DFT results

Within HSE06, substitutional N on the O site in cubic O3Y2 in Ia-3 (charge +2, spin 1/2, about C1 symmetry, nucleus: O with 4 Y at 2.17 to 2.35 Å, 4.65 Å from the atom with the most spin) is found to have a smallest-magnitude principal value of the ¹⁷O hyperfine tensor of -0.78 MHz, an intermediate-magnitude principal value of the ¹⁷O hyperfine tensor of -0.85 MHz, a principal component of A(¹⁷O) with the largest absolute value of -4.16 MHz and a core spin-polarisation contribution to A_iso(¹⁷O) of 0.89 MHz.
Within HSE06, substitutional C on the O site in rutile O2Sn (charge -1, spin 1/2, about C2v symmetry, nucleus: O with 3 Sn at 2.03 to 2.10 Å, 3.0 Å from the atom with the most spin, mean of 4 alike) is found to have a smallest-magnitude principal value of the ¹⁷O hyperfine tensor of -6.93 MHz, an intermediate-magnitude principal value of the ¹⁷O hyperfine tensor of -7.29 MHz, a principal component of A(¹⁷O) with the largest absolute value of -14.2 MHz and a core spin-polarisation contribution to A_iso(¹⁷O) of 1.42 MHz.
Ti on Hf's site in HfZrO4 in Pc (polar orthorhombic phase, Hf and Zr in alternate (001) planes, charge -1, spin 1/2, about C1 symmetry, nucleus: O with 1 Hf at 2.01 Å, 1 Zr at 2.11 Å and 1 Ti at 2.13 Å, 2.13 Å from the atom with the most spin) was studied in HSE06, where its smallest-magnitude principal value of the ¹⁷O hyperfine tensor equals -1.13 MHz, its intermediate-magnitude principal value of the ¹⁷O hyperfine tensor equals 3.03 MHz, its principal component of A(¹⁷O) with the largest absolute value equals 3.79 MHz and its core spin-polarisation contribution to A_iso(¹⁷O) equals 0.13 MHz.
A C–Si defect pair (C(O)–Si(Hf)) in monoclinic HfO2 (charge +1, spin 1/2, on the O site with 4 Hf at a mean 2.20 Å, about C1 symmetry, nucleus: O with 3 Hf at 2.06 to 2.16 Å, 2.85 Å from the atom with the most spin) was studied in HSE06 (remark: this charge is never the stable one), where its smallest-magnitude principal value of the ¹⁷O hyperfine tensor equals -3.99 MHz, its intermediate-magnitude principal value of the ¹⁷O hyperfine tensor equals -4.05 MHz, its principal component of A(¹⁷O) with the largest absolute value equals -8.74 MHz and its core spin-polarisation contribution to A_iso(¹⁷O) equals 0.96 MHz.
Substitutional P on the O site in OZn (charge 0, spin 1/2, about C1 symmetry, nucleus: O with 4 Zn at 1.96 to 1.98 Å, 3.29 Å from the atom with the most spin) was studied in HSE06, where its smallest-magnitude principal value of the ¹⁷O hyperfine tensor equals -5.16 MHz, its intermediate-magnitude principal value of the ¹⁷O hyperfine tensor equals -5.34 MHz, its principal component of A(¹⁷O) with the largest absolute value equals -18.5 MHz and its core spin-polarisation contribution to A_iso(¹⁷O) equals 3.57 MHz.
A B–P defect pair (B(Si)–P(Si)) in quartz (O2Si) in P3221 (charge -1, spin 1/2, about C1 symmetry, nucleus: O with 1 Si at 1.60 Å and 1 P at 1.75 Å, 1.75 Å from the atom with the most spin) was studied in HSE06 (remark: this charge is never the stable one), where its smallest-magnitude principal value of the ¹⁷O hyperfine tensor equals -158 MHz, its intermediate-magnitude principal value of the ¹⁷O hyperfine tensor equals -160 MHz, its principal component of A(¹⁷O) with the largest absolute value equals -242 MHz and its core spin-polarisation contribution to A_iso(¹⁷O) equals 20.1 MHz.
Within HSE06, a N–Si defect pair (N(O)–Si(In)) in bixbyite In2O3 (charge +3, spin 1/2, on the In site with 6 O at a mean 2.19 Å, about C1 symmetry, nucleus: O with 1 N at 1.36 Å and 2 In at 2.31 to 2.35 Å, 1.36 Å from the atom with the most spin) is found to have a smallest-magnitude principal value of the ¹⁷O hyperfine tensor of 12.0 MHz, an intermediate-magnitude principal value of the ¹⁷O hyperfine tensor of 16.2 MHz, a principal component of A(¹⁷O) with the largest absolute value of -92.5 MHz and a core spin-polarisation contribution to A_iso(¹⁷O) of 28.2 MHz.
A vacancy of Ti in anatase TiO2 in I41/amd (charge 0, spin 1, about C1 symmetry, nucleus: O with 2 Ti at 1.80 to 1.82 Å, 3.25 Å from the atom with the most spin) was studied in HSE06 (remark: the state is in doubt), where its smallest-magnitude principal value of the ¹⁷O hyperfine tensor equals -2.58 MHz, its intermediate-magnitude principal value of the ¹⁷O hyperfine tensor equals -2.61 MHz, its principal component of A(¹⁷O) with the largest absolute value equals -6.52 MHz and its core spin-polarisation contribution to A_iso(¹⁷O) equals 0.85 MHz.
Within HSE06, a W–vacancy defect pair (W(In)–V(Zn)) in GaInO4Zn in P2/m (Ga and Zn ordered in rows, charge +2, spin 1/2, on the In site with 6 O at a mean 2.19 Å, about C1 symmetry, nucleus: O with 1 Zn at 1.99 Å and 3 In at 2.16 to 2.18 Å, 2.92 Å from the atom with the most spin) (remark: not fully relaxed) is found to have a smallest-magnitude principal value of the ¹⁷O hyperfine tensor of 0.71 MHz, an intermediate-magnitude principal value of the ¹⁷O hyperfine tensor of 0.82 MHz, a principal component of A(¹⁷O) with the largest absolute value of -9.14 MHz and a core spin-polarisation contribution to A_iso(¹⁷O) of 2.53 MHz.
Zn on Si's site in Si2N2O in Cmc21 (charge 0, spin 1, about C1 symmetry, nucleus: O with 2 Si at 1.61 to 1.63 Å, 2.66 Å from the atom with the most spin) was studied in HSE06, where its smallest-magnitude principal value of the ¹⁷O hyperfine tensor equals -4.19 MHz, its intermediate-magnitude principal value of the ¹⁷O hyperfine tensor equals -4.21 MHz, its principal component of A(¹⁷O) with the largest absolute value equals -10.6 MHz and its core spin-polarisation contribution to A_iso(¹⁷O) equals 1.53 MHz.
Within HSE06, an O monovacancy in hexagonal GeO2 (charge +1, spin 1/2, about C1 symmetry, nucleus: O with 2 Ge at 1.74 to 1.77 Å, 1.77 Å from the atom with the most spin, the lower in isotropic coupling's size of 2 such) (remark: this charge is never the stable one) is found to have a smallest-magnitude principal value of the ¹⁷O hyperfine tensor of -4.85 MHz, an intermediate-magnitude principal value of the ¹⁷O hyperfine tensor of -5.72 MHz, a principal component of A(¹⁷O) with the largest absolute value of -71.8 MHz and a core spin-polarisation contribution to A_iso(¹⁷O) of 18.4 MHz.
Within HSE06, a N–vacancy defect pair (N(O)–V(O)) in hafnon (HfO4Si) (charge +2, spin 1/2, about Cs symmetry, nucleus: O with 1 Si at 1.63 Å and 2 Hf at 2.14 to 2.19 Å, 2.95 Å from the atom with the most spin, mean of 2 alike) is found to have a smallest-magnitude principal value of the ¹⁷O hyperfine tensor of -0.21 MHz, an intermediate-magnitude principal value of the ¹⁷O hyperfine tensor of -0.29 MHz, a principal component of A(¹⁷O) with the largest absolute value of -3.76 MHz and a core spin-polarisation contribution to A_iso(¹⁷O) of 0.69 MHz.